| formula | system | functional | remark | ¹⁷O quadrupolar coupling constant C_Q [MHz] |
|---|---|---|---|---|
| amorphous InGaZnO4 of low density (4.75 g/cm³) | O atom (bonded to 1 In and 2 Ga at 1.85 to 2.16 Å), defect-free, quenched sample 3 | HSE06 on r2SCAN geometries | such values missed their lab check; a learned potential made the glass | 5.16 |